With hybrid DFT (HSE06), we obtain for Sr$_{3}$Ga$_{3}$Ge$_{2}$SbO$_{14}$ (P321, No. 150) a calculated least direct gap of 5.16 eV and a calculated band gap with spin-orbit coupling of 5.04 eV.

Calculations on Ba(SeCN)$_{2}$ (C2/c, No. 15) with hybrid DFT (HSE06) yield a calculated least direct gap of 4.65 eV, a calculated band gap with spin-orbit coupling of 4.55 eV, a density of 3.41 g/cm³ and an energy above competing phases of 302 meV/atom.

With hybrid DFT (HSE06), we obtain for Rb$_{3}$MnBr$_{5}$ (I4/mcm, No. 140) a calculated least direct gap of 4.89 eV and a calculated band gap with spin-orbit coupling of 4.73 eV.

With hybrid DFT (HSE06), we obtain for Tl$_{2}$SrTe$_{2}$ (R$\bar{3}$m, No. 166) a calculated least direct gap of 1.97 eV and a calculated band gap with spin-orbit coupling of 1.28 eV.